Task: estimate the DFT (PBEsol) result for IrTc3Y2 (P63/mmc, no. 194).
Answer: bulk modulus 192 GPa

Task: estimate the DFT (PBEsol) result for the (101) facet of HgRhSiO5H (Pnma, no. 62).
Answer: surface energy 0.9 J/m2

Task: estimate the G0W0 from r2SCAN result for Cd2Ca3O5 (Immm, no. 71).
Answer: computed excess of the least direct gap over the band gap by G0W0, before the exciton 0.36 eV

Q: What does vdW-DF-cx give for Mo2VSi (P42/mmc, no. 131)?
A: The net moment is 0.0 μB/atom.

Q: What does DFT (r2SCAN) give for the (10-10) facet of Ga2Ni2Ge (P-3m1, no. 164) (no spin)?
A: The work function is 4.5 eV.

Q: What does r2SCAN+rVV10 give for CsCuSiS3 (C2/m)?
A: The shear modulus is 6 GPa and the Young's modulus is 17 GPa.

Task: estimate the r2SCAN+rVV10 result for TaRb3Se4 (Pmn21, no. 31).
Answer: net moment 0.0 μB/atom

Q: What does hybrid DFT (HSE06) give for ZnMg3Ca2As2P2 (Pm, no. 6) (carriers: holes)?
A: The hole mass in HSE06, in the lightest direction is 0.47 mₑ, the hole mass in HSE06, in the heaviest direction is 0.83 mₑ, the assured density-of-states mass of the holes in HSE06 is 0.58 mₑ, the complexity factor of the holes in HSE06 is 1.0, the assured complexity factor of the holes in HSE06 is 1.0 and the least vertical distance from the holes' band to the next, near its edge, in HSE06 is 0.04 eV.

Task: estimate the hybrid DFT (HSE06) result for TcZr2PaBa24O32 (P4/mmm, no. 123).
Answer: computed band gap 2.7 eV

Q: What does DFT (r2SCAN) give for GaSiAsSe (R3m, no. 160)?
A: The shear modulus is 18 GPa and the Young's modulus is 43 GPa.

Task: estimate the DFT (r2SCAN) result for W7N8 (Cmmm, no. 65).
Answer: volume 11 Å³/atom

Q: What does r2SCAN+rVV10 give for orthorhombic inverse perovskite Ca3SiO (Pnma, no. 62)?
A: The energy of formation is -1.7 eV/atom.

Task: estimate the r2SCAN+rVV10 result for Al2Zn12AgCs (Amm2, no. 38).
Answer: density 6.16 g/cm³, energy above competing phases 47 meV/atom, cohesive energy 1.97 eV/atom and states at Fermi level 0.21 per eV per atom

Task: estimate the r2SCAN+U result for V2O5 (Imm2) (element: O).
Answer: energy of a vacancy of O in a face 1.92 eV

Task: estimate the DFT (r2SCAN) result for SnBeLiPN4 (Pc, no. 7).
Answer: energy of formation -0.7 eV/atom

Task: estimate the DFT (r2SCAN) result for Ti5C4Bi (R-3m, no. 166).
Answer: density 6.60 g/cm³, cohesive energy 6.43 eV/atom and states at Fermi level 0.375 per eV per atom

Q: What does hybrid DFT (HSE06) give for AgBe2InTe4 (I-4)?
A: The computed least direct gap is 1.66 eV and the computed band gap with spin-orbit coupling is 1.38 eV.

Task: estimate the DFT (r2SCAN) result for Ir3Mg2Si (P63/mmc, no. 194).
Answer: density 11.78 g/cm³, energy above competing phases 48 meV/atom, cohesive energy 5.47 eV/atom and states at Fermi level 0.61 per eV per atom

Task: estimate the hybrid DFT (HSE06) result for RbBa2Sr2Ca2H5S4 (Ccce).
Answer: computed band gap 3.2 eV

Q: What does r2SCAN+U give for Mn4Sb2O9 (Pbcn, no. 60)?
A: The largest atomic moment is 4.16 μB, the magnetisation is 0.00 T and the lead of parallel spins over the best other order is -44 meV per magnetic atom.

Task: estimate the DFT (r2SCAN) result for CuLi5Si3O9 (P21, no. 4).
Answer: shear modulus 49 GPa and Young's modulus 120 GPa

Q: What does hybrid DFT (HSE06) give for Sn2MgPbLi2O8 (P43212, no. 96)?
A: The computed band gap is 3.5 eV.

Q: What does hybrid DFT (HSE06) give for perovskite RhBiO3?
A: The computed least direct gap is 1.98 eV.

Q: What does HSE06+D3 give for K2SeS4 (P-1, no. 2)?
A: The energy of formation is -0.7 eV/atom.

When Ga2O3 (β, C2/m) is measured, the shear modulus is 88 GPa (298 K, Voigt average of measured single-crystal stiffnesses) and the Young's modulus is 261 GPa (single crystal, thin suspended crystal, nanomechanical resonator).
Q: What does DFT (r2SCAN) give for gallia (Ga2O3) (Pbcn, no. 60)?
A: The shear modulus is 108 GPa and the Young's modulus is 281 GPa.

Task: estimate the DFT (r2SCAN) result for the (010) facet of Cd2TeO5 (Cmcm, no. 63).
Answer: surface energy 0.7 J/m2

Q: What does DFT (r2SCAN) give for the (201) surface of TaNiB2 (Pnma) (no spin)?
A: The surface energy is 3.1 J/m2.

Task: estimate the DFT (r2SCAN) result for RuSr2TlO6 (P21/c, no. 14).
Answer: net moment 0.0 μB/atom

Task: estimate the r2SCAN+U, at the ground state's structure result for La2B8O15 (P2/c, no. 13).
Answer: estimated depth of Ce³⁺'s 5d level below the conduction band 1.14 eV

Task: estimate the DFT (r2SCAN) result for BiSrO2I (Cmcm, no. 63).
Answer: net moment 0.0 μB/atom

Task: estimate the r2SCAN+rVV10 result for MgK4O3 (P-1, no. 2).
Answer: density 2.73 g/cm³ and cohesive energy 3.40 eV/atom

Task: estimate the DFT (r2SCAN) result for W3TaSc8NaC9F6 (Cm, no. 8).
Answer: volume 13 Å³/atom